First-principles data

Crystal	Symmetry	Functional	Result
InK₃P₂	Ibam	r2SCAN+rVV10 shifted to the HSE06 gap	theoretical blueshift of the absorption onset from the bandgap 0.16 eV; photon energy at which the direct absorption coefficient reaches 10 μm⁻¹ 2.46 eV; direct optical absorption coefficient α at λ = 589 nm 5.3 per μm; ideal solar cell efficiency for a 0.5 μm thick absorber with direct absorption only 25.1 %
ordered Ba₃SI₁.₅Br₀.₅	C2/m	r2SCAN+rVV10	d_NN(Ba–S) 3.11 angstrom; d_NN(Ba–Br) 3.25 angstrom; d_NN(Ba–I) 3.46 angstrom
CuAlGeTe4	I-4	r2SCAN+rVV10	bulk-to-shear modulus ratio 1.66; longitudinal elastic wave velocity (v_l) 3.60 km/s; transverse acoustic velocity 2.08 km/s; average sound speed v_avg 2.31 km/s; θ_D 223 K; κ_ph,min 0.46 W m-1 K-1
Ga₃CoCa₃Ge₂	P6̄2m	r2SCAN	d_NN(Co–Ga) 2.67 angstrom; d_NN(Ga–Ge) 2.75 angstrom; d_NN(Ca–Co) 2.91 angstrom
BiPd₃Sb	C2/m	r2SCAN	CIELAB lightness L* 81; CIE 1976 a* coordinate 1; CIELAB yellow-blue coordinate b* 5; CIELAB chroma C* 5
Mg₂CaSb₂	P3̄m1	r2SCAN+rVV10	C11 88.5 GPa; C12 30.1 GPa; C13 22.6 GPa; C33 76.4 GPa; C44 31.8 GPa; C14 3.7 GPa
SnY₅Te₅	C2/m	r2SCAN+rVV10	C44 22.2 GPa; C55 43.3 GPa; C66 22.4 GPa; C15 -15.2 GPa; C25 0.5 GPa; C35 15.3 GPa
BiAu₃Ca₂	P6/mmm	r2SCAN	imaginary part of the dielectric constant due to interband transitions at 3 eV 13; imaginary part of the dielectric constant due to interband transitions at 5 eV 5.4
BiNb₆Sb	Pm3̄	r2SCAN	electric field gradient (EFG) V_zz at niobium nuclei -1.44 ×10²¹ V/m²; η_Q(Nb) 0.10; magnitude of e²qQ/h at the Nb site 11.1 MHz; highest pure quadrupole resonance frequency of niobium 1.85 MHz; electric field gradient (EFG) V_zz at bismuth nuclei 0.00 ×10²¹ V/m²; electric field gradient (EFG) V_zz at antimony nuclei 0.00 ×10²¹ V/m²
Sr2AlGe3	Fmmm	r2SCAN	strontium 4d density of states at the Fermi energy per eV per strontium atom 0.39; aluminum 3p density of states at the Fermi energy per eV per aluminum atom 0.31; germanium 4s density of states at the Fermi energy per eV per germanium atom 0.12; germanium 4p density of states at the Fermi energy per eV per germanium atom 0.32
KNa3Cd4F12	Im-3	r2SCAN	VB1–VB2 splitting 0.00 eV
In₂Cu₃PdZr₂	P4̄m2	r2SCAN	imaginary part of the dielectric constant due to interband transitions at 3 eV 13; imaginary part of the dielectric constant due to interband transitions at 5 eV 15
BaCu2S2	Pnma	r2SCAN	electric field gradient (EFG) V_zz at barium nuclei -6.50 ×10²¹ V/m²; η_Q(Ba) 0.15; magnitude of e²qQ/h at the Ba site 37.1 MHz; highest pure quadrupole resonance frequency of barium 18.6 MHz
Hg2ZnO2(SeO4)	P-1	r2SCAN	average Bader charge of Hg 1.04 e; average Bader charge of Zn 1.45 e; average Bader charge of Se 2.95 e; average Bader charge of O -1.08 e
Cu₃VP₄O₁₆	Pm	r2SCAN	average Bader volume of Cu 8.8 Å³; average Bader volume of V 6.7 Å³; average Bader volume of P 2.8 Å³; average Bader volume of O 13.9 Å³
LaNi5In	P63/mmc	r2SCAN	average Bader volume of La 19.2 Å³; average Bader volume of Ni 13.3 Å³; average Bader volume of In 18.1 Å³